formula	symmetry	system	theory	result
LiRhF4	#65	-	PBEsol+DMFT	largest persistent d-electron local moment in the paramagnet 0.000 μ_B; largest instantaneous d-shell magnetic moment 0.786 μ_B
TaTiW2	#10	-	PBEsol+DMFT	largest persistent d-electron local moment in the paramagnet 0.216 μ_B; largest instantaneous d-shell magnetic moment 1.605 μ_B; quasi-particle mass in units of the bare band mass 1.091
V2Co3	#139	-	PBEsol+DMFT	largest persistent d-electron local moment in the paramagnet 0.481 μ_B; largest instantaneous d-shell magnetic moment 1.890 μ_B; quasi-particle mass in units of the bare band mass 1.674
Fe3Ni4Ge	#123	under 8 GPa	PBEsol+DMFT	largest persistent d-electron local moment in the paramagnet 2.158 μ_B; largest instantaneous d-shell magnetic moment 2.544 μ_B
Ir5Rh	#123	-	PBEsol+DMFT	largest persistent d-electron local moment in the paramagnet 0.092 μ_B; largest instantaneous d-shell magnetic moment 1.290 μ_B; quasi-particle mass in units of the bare band mass 1.036
VWPt2	#65	-	PBEsol+DMFT	largest persistent d-electron local moment in the paramagnet 0.384 μ_B; largest instantaneous d-shell magnetic moment 1.903 μ_B; quasi-particle mass in units of the bare band mass 1.236
Sc2NiAs	#38	biaxial ε_∥ = -2%, (001) plane	PBEsol+DMFT	largest persistent d-electron local moment in the paramagnet 0.041 μ_B; largest instantaneous d-shell magnetic moment 1.018 μ_B; quasi-particle mass in units of the bare band mass 1.069
Nb4GeC2Sb	#187	-	PBEsol+DMFT	largest persistent d-electron local moment in the paramagnet 0.105 μ_B; largest instantaneous d-shell magnetic moment 1.703 μ_B; quasi-particle mass in units of the bare band mass 1.075
Fe3GaSi2	#191	biaxial ε_∥ = +0.8%, (0001) plane	PBEsol+DMFT	largest persistent d-electron local moment in the paramagnet 1.075 μ_B; largest instantaneous d-shell magnetic moment 1.935 μ_B; quasi-particle mass in units of the bare band mass 2.752
LuCoH6	#166	+2.25% (0001) biaxial strain, out-of-plane dimension fixed	PBEsol+DMFT	largest persistent d-electron local moment in the paramagnet 0.027 μ_B; largest instantaneous d-shell magnetic moment 1.233 μ_B
Fe2SnPb	#44	-	PBEsol+DMFT	largest persistent d-electron local moment in the paramagnet 1.878 μ_B; largest instantaneous d-shell magnetic moment 2.357 μ_B
Sc3NiAl3Si2	#189	-	PBEsol+DMFT	largest persistent d-electron local moment in the paramagnet 0.050 μ_B; largest instantaneous d-shell magnetic moment 0.985 μ_B; quasi-particle mass in units of the bare band mass 1.040
Ba2V3O9	P21	-1% biaxial strain in the (001) plane	PBEsol+DMFT	largest persistent d-electron local moment in the paramagnet 0.992 μ_B; largest instantaneous d-shell magnetic moment 1.577 μ_B
LiNbO2	P63/mmc	+1% uniaxial strain along [11-20]	PBEsol+DMFT	largest persistent d-electron local moment in the paramagnet 0.000 μ_B; largest instantaneous d-shell magnetic moment 1.512 μ_B
LuScTi4Co6	#139	under 5 GPa	PBEsol+DMFT	largest persistent d-electron local moment in the paramagnet 0.368 μ_B; largest instantaneous d-shell magnetic moment 1.616 μ_B; quasi-particle mass in units of the bare band mass 1.534
bulk Janus 3R-MoSSe	-	-	PBEsol+DMFT	largest persistent d-electron local moment in the paramagnet 0.000 μ_B; largest instantaneous d-shell magnetic moment 1.741 μ_B
MnCo2Ge	Fm-3m	-4.5% biaxial strain in the (001) plane, other dimensions held	PBEsol+DMFT	largest persistent d-electron local moment in the paramagnet 3.178 μ_B; largest instantaneous d-shell magnetic moment 3.399 μ_B
CoPtFe	#44	-	PBEsol+DMFT	largest persistent d-electron local moment in the paramagnet 2.266 μ_B; largest instantaneous d-shell magnetic moment 2.633 μ_B
SrCo2As2	#139	-	PBEsol+DMFT	largest persistent d-electron local moment in the paramagnet 0.365 μ_B; largest instantaneous d-shell magnetic moment 1.437 μ_B; quasi-particle mass in units of the bare band mass 1.573
Zr2RuHg	#123	-	PBEsol+DMFT	largest persistent d-electron local moment in the paramagnet 0.073 μ_B; largest instantaneous d-shell magnetic moment 1.479 μ_B; quasi-particle mass in units of the bare band mass 1.024
MgTi3N	#221	-	PBEsol+DMFT	largest persistent d-electron local moment in the paramagnet 0.150 μ_B; largest instantaneous d-shell magnetic moment 1.656 μ_B; quasi-particle mass in units of the bare band mass 1.267
Ti2Ag4Ni2B	I4/mmm	on the lattice of Ti2Rh4Ni2B	PBEsol+DMFT	largest persistent d-electron local moment in the paramagnet 0.783 μ_B; largest instantaneous d-shell magnetic moment 1.804 μ_B; quasi-particle mass in units of the bare band mass 1.531
MoWSe2Te2	#156	-	PBEsol+DMFT	largest persistent d-electron local moment in the paramagnet 0.050 μ_B; largest instantaneous d-shell magnetic moment 1.777 μ_B
Ti2Ag	#139	-	PBEsol+DMFT	largest persistent d-electron local moment in the paramagnet 0.124 μ_B; largest instantaneous d-shell magnetic moment 1.679 μ_B; quasi-particle mass in units of the bare band mass 1.177
MnCdTe2	#115	-	PBEsol+DMFT	largest persistent d-electron local moment in the paramagnet 4.830 μ_B; largest instantaneous d-shell magnetic moment 4.848 μ_B
2H-MoTe2	P63/mmc	+2% biaxial strain in the (0001) plane	PBEsol+DMFT	largest persistent d-electron local moment in the paramagnet 0.035 μ_B; largest instantaneous d-shell magnetic moment 1.799 μ_B
LiRhS2	#164	sheared by +4.5% between the [0001] and [1-100] axes	PBEsol+DMFT	largest persistent d-electron local moment in the paramagnet 0.000 μ_B; largest instantaneous d-shell magnetic moment 1.160 μ_B
Pt2RhCu3	P4/mmm	-	PBEsol+DMFT	largest persistent d-electron local moment in the paramagnet 0.314 μ_B; largest instantaneous d-shell magnetic moment 1.214 μ_B; quasi-particle mass in units of the bare band mass 1.179
NiSbAs	#31	-	PBEsol+DMFT	largest persistent d-electron local moment in the paramagnet 0.059 μ_B; largest instantaneous d-shell magnetic moment 1.003 μ_B; quasi-particle mass in units of the bare band mass 1.110
MoV2	Fd-3m	-	PBEsol+DMFT	largest persistent d-electron local moment in the paramagnet 0.096 μ_B; largest instantaneous d-shell magnetic moment 1.863 μ_B; quasi-particle mass in units of the bare band mass 1.206
HfTiInAl	P4mm	-	PBEsol+DMFT	largest persistent d-electron local moment in the paramagnet 0.366 μ_B; largest instantaneous d-shell magnetic moment 1.673 μ_B; quasi-particle mass in units of the bare band mass 1.230
KTiF2Cl2	#123	-	PBEsol+DMFT	largest persistent d-electron local moment in the paramagnet 0.977 μ_B; largest instantaneous d-shell magnetic moment 1.259 μ_B